compound  space group  case  theory  remark  average DOS within approximately ±0.4 eV of the Fermi level [states/eV per atom]
Yb2Ni12P7  P-6  As substituting for P (3-fold site), 1 in 14  SG4  doubtful: the average over energy may be far from the value at the Fermi level itself, and can even change the other way  0.571